Simulation summary

| crystal | space group | case | theory | result |
|---|---|---|---|---|
| Ga₈N₇P | Cm, no. 8 | neutral N vacancy (site 4 of 5), 32-atom cell, from the pure elements | PET-OMAD-S (machine-learned potential) | defect formation enthalpy ΔHf 2.32 eV |
| FeRhNi₆ | P-6m2, no. 187 | neutral Ni vacancy (site 2 of 2), 24-atom cell, from the pure elements | r2SCAN meta-GGA | defect formation enthalpy ΔHf 1.47 eV |
| TiCoNi₂Al₂ | - | film, in (010) orientation,, about 12 Å thick (on the ordered crystal's own axes), with Cu for the outermost Al | HSE06 hybrid DFT | vacuum work function 4.32 eV |
| NbMo₈ | I4/mmm, no. 139 | (110) surface, 13.3 Å film | HSE06 hybrid DFT | theoretical band gap 0.00 eV |
| BaSrZn₂Sn₂ | P-3m1, no. 164 | (11-20) surface, 9.2 Å film | optB88-vdW | vacuum work function 3.39 eV |
| Ca₂RhNi₃Sb₄ | P-4m2, no. 115 | - | r²SCAN+rVV10 | average DOS within approximately ±0.4 eV of the Fermi level 0.570 states/eV per atom |
| Au₅Ag₂ | C2/c, no. 15 | (001) surface, 14.9 Å film | DFT (PBEsol) | vacuum work function 4.81 eV |
| Al₂S₂Se | I4₁md, no. 109 | neutral Se vacancy, 40-atom cell, from the pure elements | DFT (PBEsol) | defect formation enthalpy ΔHf 2.79 eV |